Computed values

| compound | system | theory | remark | result |
|---|---|---|---|---|
| aqueous-phase Si–O bond scission via O-attack of NH<sub>2</sub>OH on the SiO<sub>2</sub> model cluster Si(OSiH<sub>3</sub>)(OH)<sub>2</sub>-OSiH<sub>3</sub> | 3 further explicit waters, etchant at 1 mol/L, associative path | r²SCAN-D4/SMD//B3LYP-D4 | this method missed its lab check | ΔG‡ at 25 °C (maximum rise in G from the reactants or any prior minimum) 81.6 kJ mol⁻¹; log10(k<sub>Eyring</sub>/s⁻¹) per bond at 25 °C with 1 mol/L etchant -1.5 |
| amorphous In-Ga-Zn oxide (In:Ga:Zn = 1:3:2) | O atom (neighbours Zn at 1.93 Å (which has 4 O), Ga at 2.03 Å (5 O), In at 2.16 Å (6 O); 3.89 Å from the defect) at an O vacancy holding one H (charge -1; as H on metal; the missing O was bonded to 1 In, 1 Ga and 1 Zn; nearest metals Zn at 1.8 Å, In at 2.3 Å, Ga at 2.8 Å, Zn at 3.2 Å and Ga at 3.5 Å) | LAK ΔSCF on r²SCAN geometries | not checked against measurements; a learned potential made the glass; metals trap two of the electrons, and in HSE06 such forms are almost never as stable as charge +1; includes a lasting rearrangement of the glass; without the cell's charged background, about 0.2 eV higher per unit of positive charge | O 1s core-level shift (CLS) from the mean O binding energy in the pristine film -0.63 eV |